Compound  Space group  System  Theory  Remark  Result
Fe9PtNi2  P4/mmm  at 5 GPa  GGA-PBEsol  -  DOS within ~0.4 eV of EF 1.186 states/eV per atom; spin polarization P close to the Fermi level -28.05 %; maximum spin magnetic moment on a single atom 2.500 Bohr magnetons
Ag7In5  Imm2  -  revTPSS  -  DOS within ~0.4 eV of EF 0.254 states/eV per atom
Fe8PtNi3  P-3m1  -  r²SCAN  -  DOS within ~0.4 eV of EF 0.850 states/eV per atom; spin polarization P close to the Fermi level -67.77 %; maximum spin magnetic moment on a single atom 3.024 Bohr magnetons
Mo3Si3C5  Cm  -  GGA-PBEsol  -  DOS within ~0.4 eV of EF 0.318 states/eV per atom
Ir2WTiO8  Pm  -  revTPSS  -  DOS within ~0.4 eV of EF 0.366 states/eV per atom
SbB5N6  P-6m2  -  LDA  -  DOS within ~0.4 eV of EF 0.139 states/eV per atom
TaNbSe5  Cmcm  -  GGA-PBE  -  DOS within ~0.4 eV of EF 0.529 states/eV per atom
Nb4TaVC2N4  Cm  +2% uniaxial strain along [100]  LDA  -  DOS within ~0.4 eV of EF 0.494 states/eV per atom
SbB2N3  Cmc21  -  GGA-PBEsol  -  DOS within ~0.4 eV of EF 0.179 states/eV per atom
PbRuSe4  Cmmm  -  r²SCAN  -  DOS within ~0.4 eV of EF 0.905 states/eV per atom; maximum spin magnetic moment on a single atom 1.159 Bohr magnetons
CuRh2O4  Fd-3m  -  LDA  doubtful  DOS within ~0.4 eV of EF 0.657 states/eV per atom; spin polarization P close to the Fermi level -6.60 %
AlB7P8  Imm2  at 1.5 GPa  r2SCAN+rVV10  -  DOS within ~0.4 eV of EF 0.052 states/eV per atom
TiNbO4  P-421m  -  r²SCAN  doubtful  DOS within ~0.4 eV of EF 0.404 states/eV per atom; spin polarization P close to the Fermi level 70.68 %
Pd2Ni5  R-3m  ferromagnetic (11-20) planes stacked antiferromagnetically  GGA-PBEsol  doubtful: the average over energy may be far from the value at the Fermi level itself, and can even change the other way  DOS within ~0.4 eV of EF 2.006 states/eV per atom
PdNi5Al6  C2/m  -  SCAN  -  DOS within ~0.4 eV of EF 0.396 states/eV per atom
ordered NbMoS2.5Se1.5  P3m1  biaxial ε∥ = +2.4%, (0001) plane  LDA  doubtful  DOS within ~0.4 eV of EF 0.397 states/eV per atom
Nb4Zn3Al6Si3  Pmm2  biaxial ε∥ = +2%, (010) plane  GGA-PBEsol  -  DOS within ~0.4 eV of EF 0.290 states/eV per atom; total energy per atom referenced to zero strain 8.526 meV atom⁻¹; average in-plane stress (tensile positive) 4.495 GPa
PbSi3C2Ge2  P3m1  constrained to the SnSi3C2Ge2 lattice  LDA  -  DOS within ~0.4 eV of EF 0.250 states/eV per atom
ordered Ta0.5Nb0.5N  P321  [1-100] axis strained by +1.5%, remaining dimensions unchanged  GGA-PBEsol  -  DOS within ~0.4 eV of EF 0.127 states/eV per atom; total energy per atom referenced to zero strain 3.943 meV atom⁻¹; uniaxial stress (+ tensile, − compressive) 7.733 GPa
Nb3C2  Pnma  -  GGA-PBE  -  DOS within ~0.4 eV of EF 0.495 states/eV per atom
HfWV2S8  P2/m  -  LDA  -  DOS within ~0.4 eV of EF 0.654 states/eV per atom
σ-Ta2Al  -  -0.5% [110] uniaxial strain  GGA-PBEsol  -  DOS within ~0.4 eV of EF 0.625 states/eV per atom; total energy per atom referenced to zero strain 0.363 meV atom⁻¹; uniaxial stress (+ tensile, − compressive) -1.359 GPa
Sc2Ge2Te5  P-3m1  P-3m1 chemical order, 14% hetero-pairs  LAK  -  DOS within ~0.4 eV of EF 0.183 states/eV per atom
Pb3NbZr2O9  Cmmm  at 12 GPa  GGA-PBEsol  doubtful  DOS within ~0.4 eV of EF 0.246 states/eV per atom
ordered WTiS0.5Se3.5  Pm  -  PBE+SOC  -  DOS within ~0.4 eV of EF 0.309 states/eV per atom
Mn5Si3-type Ta5Si3  -  -  GGA-PBE  -  DOS within ~0.4 eV of EF 0.612 states/eV per atom
CoNiSi4  Imma  -  GGA-PBE  -  DOS within ~0.4 eV of EF 0.202 states/eV per atom; energy relative to the ordered R-3m structure -1.690 meV atom⁻¹
TaNb3S8  P2/m  -1.5% biaxial strain in the (001) plane  GFN1-xTB (tight binding)  doubtful: this method may have relaxed the cell to another structure than the given one  DOS within ~0.4 eV of EF 1.108 states/eV per atom; total energy per atom referenced to zero strain 3.658 meV atom⁻¹; average in-plane stress (tensile positive) -2.590 GPa
Al4O3  P21/m  -  LDA  -  DOS within ~0.4 eV of EF 0.117 states/eV per atom
Al3V3P8  P-6  -  GGA-PBEsol  -  DOS within ~0.4 eV of EF 0.460 states/eV per atom
FeGeSi  Cmmm  -3% biaxial strain in the (001) plane  optB86b-vdW  -  DOS within ~0.4 eV of EF 0.484 states/eV per atom; spin polarization P close to the Fermi level -28.08 %; maximum spin magnetic moment on a single atom 1.034 Bohr magnetons
HfNbSi2C4  P3m1  +0.75% [0001] uniaxial strain  optB88-vdW  -  DOS within ~0.4 eV of EF 0.275 states/eV per atom; total energy per atom referenced to zero strain 0.583 meV atom⁻¹; uniaxial stress (+ tensile, − compressive) 1.891 GPa